Simulation summary

| Formula | Space group | Case | Theory | Remark | Result |
|---|---|---|---|---|---|
| second transition state in the aqueous cleavage of the Si-Cl bond of SiCl2(OH)-Cl by F⁻ | - | 3 further explicit waters, etchant at 1 mol/L, associative path; at this point: Si-Cl breaks | ωB97M-V/SMD//B3LYP-D4 | - | Si(central)–Cl(leaving) Wiberg index 0.41; charge of the central Si in Knizia's intrinsic atomic orbital scheme 1.56 e; IAO charge q(Cl) of the leaving atom -0.61 e |
| melt-quenched amorphous InGaZnO$_{4}$ (quench rate 270 K/ps) | - | O atom (bonded to 1 In and 2 Ga; 3.91 Å from the defect) at an O vacancy holding one H (charge +1; as H on metal; the missing O was bonded to 2 In and 1 Ga; nearest metals Ga at 1.5 Å, In at 2.2 Å, In at 2.7 Å, Ga at 3.5 Å and Ga at 3.6 Å) | HSE06 on r²SCAN geometries | such values missed their lab check; a learned potential made the glass | ¹⁷O quadrupole coupling constant (C_Q) 4.36 MHz |
| Al adatom on Al-terminated L10 TiAl(001) | - | bulk-terminated, minimum-surface-energy termination | RPBE | not checked against measurements | effective formation energy, measured from the perfectly stoichiometric bulk crystal at 300 °C 0.49 eV |
| rearranged form of fluorinated β-Ga2O3(010), with terminal F and bridging F, after replacing 0.7 O per nm² by 2 F each | - | cell area 1.37 nm² | r²SCAN+rVV10 | - | Bader charge state (average net charge) of newly added F attached to 2 Ga -0.75 e; mean F-Ga bond distance for added F coordinated to 2 Ga 1.941 Å |
| Co/Si-terminated CoSi(100) with adsorbed SiH$_{2}$I | - | - | RPBE//rev-vdW-DF2 | the same calculation in rev-vdW-DF2 missed its lab check | formation energy relative to SiH$_{4}$(g), HI(g) and H$_{2}$(g) -1.78 eV |
| polar orthorhombic (Pca21) ZrO2 with Ce on 12.5% of the cation sites | - | (111) film at 0% biaxial strain, one quasi-random Zr28Ce4O64 cell, single domain, axis 1 the long one and 3 along the polarization as counted from fluorite | GGA-PBEsol | not checked against measurements | C$_{11}$ 339 GPa; C$_{22}$ 367 GPa; C$_{33}$ 362 GPa; C$_{23}$ 133 GPa; C$_{13}$ 118 GPa; C$_{12}$ 141 GPa |
| gallium zinc oxide (amorphous, 1 Ga per 1 Zn) | - | Zn atom (neighbours O at 1.96, 2.04 and 2.35 Å; H at 1.60 Å; nearest metal Ga at 2.64 Å; 1.6 Å from the defect) at an O vacancy holding one H (charge -1; as H on metal; the missing O was bonded to 1 Ga and 3 Zn; nearest metals Ga at 1.5 Å, Zn at 1.7 Å, Zn at 1.8 Å, Zn at 2.0 Å and Ga at 3.3 Å) | HSE06 on r²SCAN geometries | such values missed their lab check; a learned potential made the glass; metals trap two of the electrons, and in HSE06 such forms are almost never as stable as charge +1 | QCC C_Q for Zn-67 -28.5 MHz; η$_{Q}$ 0.68 |
| amorphous 2:1:2 indium-gallium-zinc oxide | - | O atom (bonded to 1 In, 1 Ga and 2 Zn; 3.71 Å from the defect) at an O vacancy holding two H (charge +2; as one H on metal and a hydroxyl; the missing O was bonded to 2 In and 2 Zn; nearest metals In at 2.2 Å, In at 2.6 Å, Zn at 2.7 Å, Zn at 3.0 Å and In at 3.8 Å) | LAK on r²SCAN geometries | such values missed their lab check; a learned potential made the glass; the structure isn't a minimum in HSE06 | ¹⁷O quadrupole coupling constant (C_Q) -3.45 MHz |
| otherwise bare Si(001)-(2×1) | - | reaction AsH2* → AsH* + H* (decomposition of an adsorbed fragment; the group's H moves to a surface Si atom that is bonded to its site, and its As atom bonds to a surface Si atom that is bonded to its site) at neighbouring atoms of two dimers in one row (Si-AsH2 and Si-H), surface supercell of 2.36 nm² | r²SCAN+rVV10 | the reference surface isn't in its lowest form | ZPE contribution to the activation energy -0.05 eV |
| orthorhombic La$_{11}$Ni$_{4}$In$_{9}$ | Cmmm, #65 | r2SCAN-relaxed structure, c < a < b | r²SCAN with spin–orbit coupling + Boltzmann transport with a constant mean free path | the same calculation in r2SCAN missed its lab check; the mean Hall coefficient's sign depends on the scattering that is assumed; may not be converged; so anisotropic that a polycrystal's value can lie far from the mean | ordinary low-field Hall coefficient R$_{H}$ for B ∥ a at 295 K (negative for electrons) -0.961 ×10⁻¹⁰ m³/C; ordinary low-field Hall coefficient R$_{H}$ for B ∥ b at 295 K (negative for electrons) -1.91 ×10⁻¹⁰ m³/C; weak-field ordinary Hall constant at 295 K for a c-axis field (positive if hole-like) 18.7 ×10⁻¹⁰ m³/C; directionally averaged low-field Hall coefficient R$_{0}$ at T = 295 K 5.29 ×10⁻¹⁰ m³/C |
| reaction Rh(C2H4)2(Cp)* → Rh(C2H4)2* + (Cp)* on Rh(111) | - | - | r²SCAN+rVV10//rev-vdW-DF2 | this method puts whole depositions too far uphill; the slab's lower magnetic state isn't used | energy change of the surface reaction, each species adsorbed on its own -2.10 eV |
| the reaction Ti(CH3)2Cp2* → Ti(CH3)2(Cp)* + (Cp)* on Al-terminated Al3Ti(110) | - | - | optB88-vdW//rev-vdW-DF2 | this method puts whole depositions too far uphill | energy change of the surface reaction, each species adsorbed on its own -0.31 eV |
| gaseous Sc(OH)2 | - | name: dihydroxoscandium | binary-encounter-Bethe (BEB) theory on Hartree-Fock orbitals with an ωB97M-V threshold | not checked against measurements; Hartree-Fock's electronic state may differ from DFT's | peak electron-impact total ionization cross section (TICS) 7.61 Å²; E(σ$_{max}$) for electron-impact ionization 78 eV |
| amorphous In-Ga-Zn oxide (In:Ga:Zn = 1:3:2) | - | Ga atom (bonded to 4 O; 3.16 Å from the defect) at an O vacancy (charge +2; the missing O was bonded to 2 Ga and 1 Zn; nearest metals Ga at 2.3 Å, Zn at 2.7 Å, Ga at 3.2 Å, Ga at 3.4 Å and Zn at 3.5 Å) | r²SCAN | such values missed their lab check; a learned potential made the glass | ⁷¹Ga C_Q 31.3 MHz; η$_{Q}$ 0.84 |
| (0001) face of beta-Si$_{3}$N$_{4}$ bearing 6.0 NH$_{2}$ and 6.0 NH species per square nanometre | - | C atom (in C7H14HfN3; bonded to H, 2 C and Hf; one of 5 alike) of the adsorbed product of the step N-Hf(C5H5)(NMe2)2* + N2H4 → N-Hf(C5H5)(NMe2)(NHNH2)* + HNMe2 (earlier: HfCp(NMe2)3 binds at N-H and loses NMe2 as HNMe2), 0.67 nm⁻² coverage | PBEsol ΔSCF on r²SCAN+rVV10 geometries | its lab check passed, but had no case like this; the product may have lower forms | C 1s core-level binding energy (CLBE, from the surface's pre-adsorption vacuum level, aligned to one measured peak) 289.07 eV |
| *Ru(CH$_{2}$CHCHCH$_{2}$) → *Ru + *CH$_{2}$CHCHCH$_{2}$ on Ru(0001) | - | - | harmonic transition-state theory on optB88-vdW//rev-vdW-DF2 | the same calculation in rev-vdW-DF2 missed its lab check on barriers | log10 of the forward rate coefficient in s⁻¹ at 200 °C 8.3; log10 of the forward rate coefficient in s⁻¹ at 300 °C 9.1; log10 of the forward rate coefficient in s⁻¹ at 400 °C 9.6; log10(k$_{rev}$/s⁻¹) at 300 °C, per site at unit coverages 7.6 |
| Cl(ads) on the (Al,Ni)-terminated (110) face of NiAl | - | 1.4 × 10¹⁴ Cl atoms/cm², lowest-energy position | rev-vdW-DF2 | - | Cl height above the topmost atoms of the clean surface 1.74 Å; d$_{min}$(Cl–Al) 2.32 Å; d$_{min}$(Cl–Ni) 2.48 Å; Bader net atomic charge Q(Cl) -0.69 e |
| cubic CoSi$_{2}$ (cobalt disilicide) | Fm$\bar{3}$m, #225 | randomly distributed substitutional Ge on Si sites, c = 5.8/100 per lattice site, or 9% relative to Si sites only | LDA on PBEsol geometries | - | g(E$_{F}$), electronic density of states per atom at the Fermi level 0.33 states/(eV atom) |
| an isolated pair of neutral P and Hg atoms | - | lowest electronic state found, spin-unrestricted | scalar-relativistic r²SCAN | - | ⟨S**2⟩ at r = 0.25 Å 0.76; ⟨S**2⟩ at r = 0.3 Å 0.76; ⟨S**2⟩ at r = 0.35 Å 0.75; ⟨S**2⟩ at r = 0.4 Å 0.75; ⟨S**2⟩ at r = 0.45 Å 0.75; ⟨S**2⟩ at r = 0.5 Å 0.75 |
| aqueous conversion of [CuF(OH)(H2O)3] (square pyramidal, doublet) to [CuF(OH)(H2O)4] (octahedral, doublet) | - | atom balance closed with H2O(liq) | PBE0-D3(BJ)/SMD//B3LYP-D4 with no outer waters | not checked against measurements | standard free energy change ΔG° at 25 °C 9.3 kJ/mol |
| one V atom on free-standing monolayer 1T-HfS2 with one S vacancy in the upper face | - | where it lands from below | r²SCAN+rVV10 | this method missed its lab check | height relative to the layer mid-plane (negative below) -1.88 Å |
| freestanding (001)-oriented tetragonal Hf$_{0.5}$Zr$_{0.5}$O$_{2}$ (P42/nmc) thin film with a thickness of 2 cation layers | - | indexed on a 3.6 × 3.6 × 5.2 Å cell, Hf and Zr in alternate planes, in-plane lattice relaxed, with areas as cut, bare, held to its symmetry | r²SCAN+rVV10 | not checked against measurements; keeps its phase only while its symmetry is held | mean bond length in cation plane 1 from each surface, averaged over both sides 2.049 Å |
| amorphous 1:1:2 indium-gallium-zinc oxide | - | Zn atom (bonded to 4 O; 2.37 Å from the defect) at interstitial H (charge +1; as a hydroxyl; nearest metals Zn at 2.2 Å, Zn at 2.4 Å, Zn at 2.5 Å, Ga at 2.5 Å and In at 2.7 Å) | LAK on r²SCAN geometries | such values missed their lab check; a learned potential made the glass | QCC C_Q for Zn-67 26.9 MHz |
| bare monoclinic ZrO$_{2}$($\bar{1}$11) substrate | - | ordered monolayer of the phosphonic acid C8H19O3P (R-PO(OH)2 → RPO3H* + H*, R = octyl, H* on a surface anion), 4.51 × 10¹⁴ molecules/cm², 2 per cell | rev-vdW-DF2 | not checked against measurements; a proton has passed between the heads, so the equation gives their average form | SAM formation energy per molecule vs the unfunctionalized surface and gas-phase precursor (negative if exothermic) -3.08 eV; ΔE$_{rxn}$ per unit area (vs uncoated surface + gas, negative if exothermic) -13.9 eV/nm² |